Simulation summary

[DFT-HSE06] WRbCsS4 (P2_1/m, no. 11): calculated minimum direct energy gap = 3.02 eV, calculated Eg (with SOC) = 2.99 eV, calculated lowest direct energy gap with spin–orbit effects = 3.01 eV